PBE gives In5Au2Sb7 in R3m, no. 160 (using the In5Ga2Sb7 cell parameters) a density of states within about 0.4 eV of the Fermi level of 0.345 states/eV per atom.

PBE gives CsCl-type PdMn (under biaxial strain of +3% in the (110) plane, other dimensions fixed) a density of states within about 0.4 eV of the Fermi level of 0.586 states/eV per atom and a largest spin moment on one atom of 3.901 μB. In the lab, unstrained PdMn (P4/mmm) shows an ordered moment of 4.4 μB (for Mn, neutron diffraction).

r²SCAN gives Nb6C5N in C2/m, no. 12 a density of states within about 0.4 eV of the Fermi level of 0.341 states/eV per atom.

WC predicts that L10 PtV has a density of states within about 0.4 eV of the Fermi level of 0.810 states/eV per atom.